## tetragonal Ge3Ru2(103) slab
DFT-r2SCAN results
remark: may be polar
specific surface energy: 1.82 J m⁻²